Calculated properties

Formula	Space group	Functional	Result
C₈H₁₆Br₄S₂Te	P2₁/c	r²SCAN+rVV10	electron density of states mass 8.4 m_e; effective density of conduction states at 300 K 6.1e+20 per cm³; distance to the next conduction band 0.00 eV; hole mass 4.3 m_e; hole density of states mass 6.2 m_e; effective density of valence states at 300 K 3.9e+20 per cm³
kasolite (PbUSiO₆·H₂O)	-	r²SCAN	electron density of states mass 23 m_e; effective density of conduction states at 300 K 2.7e+21 per cm³; distance to the next conduction band 0.00 eV; hole mass 3.5 m_e; hole density of states mass 4.8 m_e; effective density of valence states at 300 K 2.6e+20 per cm³
MnNa₃Cs₃Cl₈	R3̄m	r²SCAN+U+rVV10	electron density of states mass 0.30 m_e; effective density of conduction states at 300 K 4.2e+18 per cm³; distance to the next conduction band of its spin 0.43 eV; distance to the conduction bottom of the other spin 0.21 eV; hole mass 13 m_e; hole density of states mass 13 m_e
jamesonite FePb₄Sb₆S₁₄	-	r²SCAN	electron density of states mass 1.2 m_e; effective density of conduction states at 300 K 3.2e+19 per cm³; distance to the next conduction band of its spin 0.00 eV; hole mass 11 m_e; hole density of states mass 7.8 m_e; effective density of valence states at 300 K 5.5e+20 per cm³
CaSr₄S₅	I4/mmm	r²SCAN+rVV10	electron density of states mass 0.95 m_e; effective density of conduction states at 300 K 2.3e+19 per cm³; distance to the next conduction band 0.09 eV; hole mass 0.96 m_e; hole density of states mass 2.0 m_e; effective density of valence states at 300 K 7.1e+19 per cm³
Al₄MnZnSe₈	C2	r²SCAN	electron density of states mass 0.30 m_e; effective density of conduction states at 300 K 4.1e+18 per cm³; distance to the next conduction band of its spin 0.13 eV; hole mass 4.8 m_e; hole density of states mass 5.5 m_e; effective density of valence states at 300 K 3.2e+20 per cm³
LuKCs₂Cl₆	Fm3̄m	r²SCAN+rVV10	electron density of states mass 0.68 m_e; effective density of conduction states at 300 K 1.4e+19 per cm³; distance to the next conduction band 0.00 eV; hole mass 3.1 m_e; hole density of states mass 11 m_e; effective density of valence states at 300 K 8.7e+20 per cm³
BiGaO3	Pmc21	r²SCAN	electron density of states mass 0.70 m_e; effective density of conduction states at 300 K 1.5e+19 per cm³; distance to the next conduction band 0.00 eV; hole mass 1.4 m_e; hole density of states mass 1.4 m_e; effective density of valence states at 300 K 4.1e+19 per cm³
CsAgCu2Se2	C2/m	r²SCAN+rVV10	electron density of states mass 1.1 m_e; effective density of conduction states at 300 K 3e+19 per cm³; distance to the next conduction band 0.31 eV; hole mass 0.69 m_e; hole density of states mass 0.85 m_e; effective density of valence states at 300 K 2e+19 per cm³
KHC₄O₄F₂	Pbcm	r²SCAN+rVV10	electron density of states mass 1.8 m_e; effective density of conduction states at 300 K 6e+19 per cm³; distance to the next conduction band 0.00 eV; hole mass 7.1 m_e; hole density of states mass 11 m_e; effective density of valence states at 300 K 9.5e+20 per cm³
PdCs₃Cl₇	P4/mbm	r²SCAN+rVV10	electron density of states mass 12 m_e; effective density of conduction states at 300 K 1e+21 per cm³; distance to the next conduction band 0.00 eV; hole mass 4.0 m_e; hole density of states mass 18 m_e; effective density of valence states at 300 K 1.9e+21 per cm³
ReLiNa₄O₆	C2/m	r²SCAN	electron density of states mass 3.2 m_e; effective density of conduction states at 300 K 1.5e+20 per cm³; distance to the next conduction band 0.18 eV; hole mass 5.9 m_e; hole density of states mass 11 m_e; effective density of valence states at 300 K 8.7e+20 per cm³
RaNi₂As₂O₈	R3̄	r²SCAN+U	electron density of states mass 0.40 m_e; effective density of conduction states at 300 K 6.5e+18 per cm³; distance to the next conduction band of its spin 0.56 eV; hole mass 7.0 m_e; hole density of states mass 6.3 m_e; effective density of valence states at 300 K 3.9e+20 per cm³
tetragonal Pb₂CsCl₅	I4/mcm	r²SCAN+rVV10	electron density of states mass 1.3 m_e; effective density of conduction states at 300 K 3.9e+19 per cm³; distance to the next conduction band 0.05 eV; hole mass 3.0 m_e; hole density of states mass 9.8 m_e; effective density of valence states at 300 K 7.7e+20 per cm³
Ca₅As₈	C2/m	r²SCAN+rVV10	electron density of states mass 0.99 m_e; effective density of conduction states at 300 K 2.5e+19 per cm³; distance to the next conduction band 0.17 eV; hole mass 0.45 m_e; hole density of states mass 0.55 m_e; effective density of valence states at 300 K 1e+19 per cm³
PrHF₁₀B₂	P2₁/m	r²SCAN	electron density of states mass 4.6 m_e; effective density of conduction states at 300 K 2.5e+20 per cm³; distance to the next conduction band 0.12 eV; hole mass 5.7 m_e; hole density of states mass 10 m_e; effective density of valence states at 300 K 8e+20 per cm³